We ran DFT (PBEsol) on Ga6Al2P7As (space group P3m1, No. 156) (+1.5% biaxial strain in the (0001) plane) and found that its mean electron mass is 0.18 m_e.